formula  space group  system  theory  remark  result
monoclinic BiAgBaSe₃  P2₁/m  hole carriers  HSE06 + SOC  -  S (600 K, doping 1e+21 cm⁻³) 65 uV/K
hexagonal zinc sulfide  P6₃mc  n-type carriers  r2SCAN + SOC  -  S (600 K, doping 1e+19 cm⁻³) -188 uV/K
fibrous red phosphorus  P-1  n-type carriers  HSE06 + SOC  -  S (600 K, doping 1e+21 cm⁻³) -118 uV/K
lonsdaleite germanium  -  hole carriers  HSE06 + SOC  -  S (600 K, doping 1e+18 cm⁻³) 142 uV/K; S (600 K, doping 1e+19 cm⁻³) 248 uV/K; S (600 K, doping 1e+20 cm⁻³) 121 uV/K
tetragonal HfBaOS₂  P4/mmm  hole carriers  HSE06 + SOC  -  S (600 K, doping 1e+20 cm⁻³) 268 uV/K
tetragonal ZrGeTe  P4/nmm  hole carriers  HSE06 + SOC  -  S (600 K, doping 1e+18 cm⁻³) 0 uV/K; S (600 K, doping 1e+19 cm⁻³) 0 uV/K; S (600 K, doping 1e+20 cm⁻³) 0 uV/K; S (600 K, doping 1e+21 cm⁻³) -2 uV/K
hexagonal magnesium oxide  P6₃/mmc  hole carriers  r2SCAN + SOC  -  S (600 K, doping 1e+18 cm⁻³) 777 uV/K; S (600 K, doping 1e+19 cm⁻³) 579 uV/K; S (600 K, doping 1e+20 cm⁻³) 382 uV/K; S (600 K, doping 1e+21 cm⁻³) 198 uV/K
As8Te9  R-3m  electrons  r2SCAN + SOC  The undoped crystal's own electrons and holes change the coefficient by 10 μV/K or more up to 10¹⁹ per cm³ at 300 K, up to 10²⁰ at 600 K and up to 10²⁰ at 900 K, and the second set's often at heavier doping and lower temperature too. Those values hang on the overlap, and on giving electrons and holes the same relaxation time. r2SCAN can close a real gap. HSE06 gives these bands no gap  S (600 K, doping 1e+18 cm⁻³) -21 uV/K
rhombohedral lanthanum lutetium oxide  R-3c  n-type carriers  HSE06 + SOC  -  S (600 K, doping 1e+18 cm⁻³) -558 uV/K; S (600 K, doping 1e+19 cm⁻³) -363 uV/K; S (600 K, doping 1e+20 cm⁻³) -199 uV/K; S (600 K, doping 1e+21 cm⁻³) -109 uV/K
trigonal Ge₂Sb₂Se₅  P-3m1  hole carriers  HSE06 + SOC  -  S (600 K, doping 1e+18 cm⁻³) -9 uV/K; S (600 K, doping 1e+19 cm⁻³) -1 uV/K
nevskite (bismuth monoselenide)  -  hole carriers  HSE06 + SOC  -  S (600 K, doping 1e+20 cm⁻³) 4 uV/K
monoclinic Sr₅Si₂N₆  C2/c  hole carriers  HSE06 + SOC  -  S (600 K, doping 1e+21 cm⁻³) 105 uV/K